formula	symmetry	theory	remark	energy relative to the body-centred cubic (bcc) structure [meV/atom]
fcc Pd	-	AM05	doubtful: it includes the strain energy of another functional's geometry	-56.58
Mo	No. 194	HSE06	doubtful: it includes the strain energy of another functional's geometry	564.2
fcc Cr	-	RPA@r2SCAN	-	373.6
Rb	No. 141	PET-OMat-S (machine-learned potential)	-	54.33
fcc Li	-	RPA@r2SCAN	doubtful: it includes the strain energy of another functional's geometry	-9.92
Xe	No. 194	PET-OMat-S+D3(BJ) (machine-learned potential)	-	-5.72